Calculated properties

[transition-state theory on ωB97M-V//r2SCAN+rVV10] a-SiO₂ (4.1 OH/nm²), reaction [C8H17O3P]H* + Hf(NMe2)4 → [C8H17O3P]Hf(NMe2)3* + HNMe2 (Hf(NMe2)4 = tetrakis(dimethylamido)hafnium) at a full inhibitor layer of octylphosphonic acid (bound by OctPO3H2 + OH* → PC8H18O3* + H2O; 4.1 per nm²), less one molecule per cell,, lateral cell area 1.45 nm², under 10 Pa of gas (remark: not checked against measurements; a higher saddle may lie on the way; an unconfirmed saddle; one patch of a glass that a learned potential made; the reference layer relaxed to a lower form; the slab has a lower form; with estimated vibrations): Arrhenius activation energy of the surface reaction starting from the adsorbed state at 250 °C = 0.30 eV, log10 k_fwd (k_fwd in s⁻¹, adsorbed reactant) at 250 °C = 9.4, log10 of the backward rate constant (s⁻¹) at 250 °C = 0.7, log10 of the reactive sticking probability at 250 °C = -1.5